DFT results

compound; symmetry; system; functional; remark; E_vac − E_CBM [eV]
rhombohedral PbPdF6; R-3m; (11-20) face, 7.3 Å film; r2SCAN meta-GGA; -; 6.93
YbZn2As2; P-3m1; (11-20) surface, 4.1 Å film; DFT (PBEsol); -; 3.27
KNCO; R3m; (11-20) surface, 8.3 Å film; HSE06 hybrid DFT; -; 1.09
monoclinic BiLuO4; P2/c; (0 1 0) face, 10.8 Å film; EV93; doubtful: the cells may differ in a second way, such as a distortion that only some of them made, so their differences needn't come from the stated change; 5.41
trigonal Al3BN2P2; P3m1; (11-20) face, 8.2 Å film; rev-vdW-DF2; -; 3.93
tetragonal AlGaSrSe4; P4/nbm; (1 0 0) face, 7.7 Å film; r2SCAN+D3(BJ)-ATM; -; 3.50
rhombohedral CuAcF6; R-3m; (11-20) face, 7.1 Å film; DFT (PBEsol); -; 7.89
trigonal Bi2SrO6; P-31m; (11-20) face, 11.2 Å film; optB88-vdW; -; 6.43